{"compound": "SrMgNiGa", "space_group": "R3m, #160", "method": "r2SCAN-L", "cell volume per atom [Å3/atom]": 23.1}
{"compound": "CuPt₂Si", "space_group": "C2/m, #12", "method": "MACE-MPA-0 (machine-learned potential)", "remark": "doubtful: it relaxed to a cell whose proportions differ from the given one's by over 8%", "cell volume per atom [Å3/atom]": 14.0}
{"compound": "Sr₃Lu₄O₉", "space_group": "R3, #146", "method": "BLYP", "harmonic mean of the directional hole effective masses [mₑ]": 1.290}
{"compound": "Li₂CaMgBr₄Cl₂", "space_group": "P1, #1", "system": "-2% uniaxial strain along [010]", "method": "M11", "calculated direct band gap [eV]": 10.75}
{"compound": "GeBi₂Te₄", "space_group": "R-3m, #166", "method": "r2SCAN+rVV10", "min. optical phonon freq. at Γ (imag. as negative) [1/cm]": 29.88}
{"compound": "MnAl₂", "space_group": "P4/mmm, #123", "system": "on the lattice of MnGa2", "method": "HSE06", "remark": "doubtful; without LO-TO splitting", "maximum zone-center phonon frequency (no LO-TO splitting) [1/cm]": 347}
{"compound": "Pd10ZnAg", "space_group": "C2/m", "method": "HSE06", "ΔH_f [eV per atom]": -0.18}
{"compound": "MoTiSe₄", "space_group": "P-6m2, #187", "method": "r2SCAN+rVV10", "calculated band gap [eV]": 0.00}
{"compound": "CsNaLiSb", "space_group": "R3m, #160", "method": "OFR2", "harmonic mean of the directional hole effective masses [mₑ]": 0.549}
{"compound": "Ce₃CrN", "space_group": "Pm-3m, #221", "method": "r²SCAN", "remark": "doubtful", "bulk elastic modulus [GPa]": 30}
{"compound": "MgLa₂ZrO₆", "space_group": "C2/m, #12", "method": "PBEsol", "ε_s": 42.0}
{"compound": "ordered Rb₀.₅Na₀.₅MgAs", "space_group": "P4mm, #99", "method": "r²SCAN", "ΔH_f [eV per atom]": -0.79}